bare Cu(111), reaction HfCp2Me2 → HfC11H13* + CH3* (HfCp2Me2 = bis(cyclopentadienyl)dimethylhafnium) at a full inhibitor layer of 3-hexyne (bound by hexyne → C6H9* + ½ H2; 2.7 per nm²), 1.48 nm² cell
functional: rev-vdW-DF2//r2SCAN+rVV10
remark: not checked against measurements; a higher saddle may lie on the way; a surface atom is drawn up, over an unknown barrier; an unconfirmed saddle
TS energy relative to separated reactants: 3.25 eV
ΔE‡ (from the adsorbed state): 3.76 eV
increase in TS energy caused by the inhibitor, relative to the uninhibited surface, each at its best site: 3.20 eV

bare Co(0001) against amorphous Si3N4 having 4.3 NH2 and 4.3 NH sites per nm², initial uptake of tris(acetylacetonato)ruthenium with no inhibitor, precursor pressure at the surface 10 Pa
functional: transition-state theory on r2SCAN+rVV10 (no better than guessing on published processes)
remark: this method missed its lab check on sticking probabilities; first steps on ideal surfaces, not a film's selectivity; one patch of a glass that a learned potential made; the slab has a lower form; this approach missed its lab check on selectivity; uptake on Co(0001) may be too high
decadic logarithm of the uptake rate ratio r(Co(0001))/r(Si3N4) at 150 °C: 14.2
decadic logarithm of the uptake rate ratio r(Co(0001))/r(Si3N4) at 250 °C: 13.0
decadic logarithm of the uptake rate ratio r(Co(0001))/r(Si3N4) at 350 °C: 12.1

amorphous SiO2 with 4.1 OH per nm², reaction O-[C3H9Si]* + AlHMe2 → O-AlHMe* + [C3H9Si]Me (AlHMe2 = hydridodimethylaluminium) at a full inhibitor layer of (dimethylamino)trimethylsilane (bound by SiMe3(NMe2) + H* → SiC3H9* + C2H7N; 2.8 per nm²), 1.45 nm² cell
functional: r2SCAN+rVV10
remark: not checked against measurements; one patch of a glass that a learned potential made; the slab has a lower form
TS energy relative to separated reactants: 0.52 eV
ΔE‡ (from the adsorbed state): 1.33 eV
ΔE_rxn (separated reactants → adsorbed products): -0.67 eV
net reaction energy with reactants and products at infinite separation: -1.18 eV

β-Si3N4(0001) slab carrying 6.0 OH and 6.0 NH surface groups per nm², (benzene)(1,3-cyclohexadiene)ruthenium adsorbed, A = 1.50 nm² per cell
functional: HSE06-D3(BJ)//r2SCAN+rVV10
remark: not checked against measurements; the slab has a lower form
molecular adsorption energy (negative if bound): -0.79 eV

bare W(110), triethylaluminium adsorbed on a full inhibitor layer of butanethiol (bound by BuSH → C4H9S* + ½ H2; 6.1 per nm²), less one molecule per cell,, 1.48 nm² cell
functional: optB88-vdW//r2SCAN+rVV10
remark: not checked against measurements; its electronic state is in doubt; the reference layer relaxed to a lower form
molecular adsorption energy (negative if bound): -0.74 eV

wurtzite CoO(0001) with 5.7 bridging OH per nm² (a model of cobalt's native oxide), reaction Mo(cht)(CO)3 → C10H7MoO3* + H* (by C-H scission, and then H2O leaves to the gas, taking the surface's OH with it; Mo(cht)(CO)3 = tricarbonyl(cycloheptatriene)molybdenum), 1.40 nm² cell, gas at 10 Pa
functional: transition-state theory on rev-vdW-DF2//r2SCAN+rVV10
remark: this method missed its lab check on sticking probabilities; a lower path may exist; this method nearly closes the oxide's gap
base-10 logarithm of the reverse rate coefficient in s⁻¹ at 250 °C: 8.2
log10 of the reactive uptake coefficient at 250 °C: -8.3

clean ruthenium (0001) surface, reaction Ru(tmm)(CO)3 → Ru(tmm)(CO)3* (between the inhibitors; Ru(tmm)(CO)3 = tricarbonyl(trimethylenemethane)ruthenium) at a full inhibitor layer of butyl(dimethylamino)dimethylsilane (bound by SiMe2(nBu)(NMe2) → SiC8H20N* + ½ H2; 1.9 per nm²), A = 1.57 nm² per cell
functional: optB88-vdW//r2SCAN+rVV10
remark: not checked against measurements; the inhibitors move aside, over an unknown barrier; the top may be a constrained point on the way into the layer
TS energy relative to separated reactants: -0.37 eV
ΔE‡ (from the adsorbed state): 0.26 eV

amorphous HfO2 with 6.7 OH per nm², reaction O-H* + SiH3(nBu) → O-SiH2(nBu)* + H2 (SiH3(nBu) = butylsilane), 1.19 nm² cell
functional: ωB97M-V//r2SCAN+rVV10
remark: not checked against measurements; one patch of a glass that a learned potential made
ΔE_rxn (separated reactants → adsorbed products): -1.39 eV
net reaction energy with reactants and products at infinite separation: -1.30 eV
ΔEr for non-interacting reactants going to non-interacting products, with the surface annealed: -1.51 eV
desorption energy of the gaseous by-product: 0.09 eV